Calculated properties

[ωB97M(2)//PBE0-D3(BJ)] gas-phase reaction BiPh3 + H2O → BiPh2(OH) + C6H6 (remark: not checked against measurements; the barrier from the reactants' complex may be much higher): enthalpy of activation at 298 K (one step, relative to separated reactants) = 139.5 kJ/mol
[PBE0-D3(BJ)] gas-phase reaction Ti(N(CH3)2)2Cl2 → TiH(N(CH3)2)Cl2 + CH3NCH2 (remark: the same calculation in ωB97M-V missed its lab check on main-group barriers; the saddle lies below the separated products): activation enthalpy at 298 K (one step) = 208.4 kJ/mol, activation entropy of an individual reaction step at 298 K and 1 bar = -12 J/(mol K)
[ωB97M-V//ωB97X-D3(BJ)] metathesis reaction TaBr5(g) + SiH3N(CH3)2(g) → Ta(N(CH3)2)Br4(g) + SiH3Br(g) (remark: not checked against measurements): ΔH‡ (298 K, singlet path, vs. separated reactants) = 13.6 kJ/mol
[ωB97M-V//PBE0-D3(BJ)] gas-phase reaction Ge(OiPr)4 → Ge(OH)(OiPr)3 + propene (remark: not checked against measurements): enthalpy of activation at 298 K (one step) = 244.3 kJ/mol, ΔG^‡ for one step at 298 K, 1 bar = 239 kJ/mol, ΔG^‡ for one step at 500 K, 1 bar = 236 kJ/mol, ΔG^‡ for one step at 700 K, 1 bar = 232 kJ/mol
[ωB97M-V//PBE0-D3(BJ)] gas-phase reaction Ta(NEt)(OtBu)3 → Ta(NEt)(OH)(OtBu)2 + Me2C=CH2 (remark: not checked against measurements): enthalpy of activation at 298 K (one step) = 236.7 kJ/mol, ΔG^‡ for one step at 298 K, 1 bar = 233 kJ/mol, ΔG^‡ for one step at 500 K, 1 bar = 231 kJ/mol, ΔG^‡ for one step at 700 K, 1 bar = 229 kJ/mol
[PW6B95-D3(BJ)//ωB97X-D3(BJ)] the gas-phase ligand exchange SiHCl3 + SiH3N(CH3)2 → SiCl3N(CH3)2 + SiH4 (remark: not checked against measurements; part of the path wasn't followed, so the barrier may be higher): ΔH‡ (298 K, singlet path, vs. separated reactants) = 72.3 kJ/mol
[CCSD(T)//PBE0-D3(BJ)] the gas-phase reaction GeH3(NiPr2) → GeH2 + HNiPr2 (remark: not checked against measurements): enthalpy of activation at 298 K (one step) = 208.9 kJ/mol
[PW6B95-D3(BJ)//ωB97X-D3(BJ)] gas-phase abstraction Al(CH3CH(CH3)O)(CH3)2 + OH → Al(CH3CH(CH3)O)(CH2)(CH3) + H2O (remark: the same calculation in ωB97M-V missed its lab check on activation energies; the saddle lies below the separated products): activation enthalpy at 298 K relative to the separated reactants on the doublet surface = -98.2 kJ/mol
[r²SCAN-D4//ωB97X-D3(BJ)] gas-phase reaction HfCpCl3 + Si(OCH3)(OSiH3)3 → Hf(OSi(OSiH3)3)Cl3 + cyclo[CH(CH3)CHCHCHCH], second reactant: a molecular model of a methoxy group; surface modeled: silica (remark: not checked against measurements; another of the model's groups binds in the highest saddle, which may lie too low): ΔH‡ (298 K, singlet path, vs. separated reactants) = 216.9 kJ/mol
[ωB97M(2)//PBE0-D3(BJ)] gas-phase reaction SiMe3(OMe) + HF → SiMe2F(OMe) + CH4 (remark: not checked against measurements; the barrier from the reactants' complex may be much higher): enthalpy of activation at 298 K (one step, relative to separated reactants) = 132.4 kJ/mol
[ωB97M(2)//PBE0-D3(BJ)] gas-phase reaction Al(CH3CH(CH2)CH3)Cl2 → AlHCl2 + CH3C(CH2)CH3 (remark: the same calculation in ωB97M-V missed its lab check on main-group barriers): activation enthalpy at 298 K (one step) = 122.7 kJ/mol
[ωB97M(2)//PBE0-D3(BJ)] the gas-phase reaction SiMe3(OMe) + H2O → SiMe3(OH) + MeOH (remark: not checked against measurements; the barrier from the reactants' complex may be much higher): enthalpy of activation at 298 K (one step, relative to separated reactants) = 124.4 kJ/mol